Simulation summary

Task: estimate the DFT (r2SCAN) result for a Zn atom (with a share of the trapped electrons; neighbours O at 1.97, 2.04 and 2.12 Å; nearest metal Ga at 2.55 Å; 1.8 Å from the defect) at an O vacancy (charge 0; the missing O was bonded to 2 Ga and 2 Zn; nearest metals Ga at 1.5 Å, Zn at 1.8 Å, Zn at 1.9 Å, Ga at 2.4 Å and Zn at 3.5 Å) in amorphous InGaZnO4 quenched at 3 K/ps (remark: such values missed their lab check; a learned potential made the glass).
Answer: ⁶⁷Zn quadrupolar coupling constant C_Q 20.9 MHz and electric-field-gradient (EFG) asymmetry η 0.66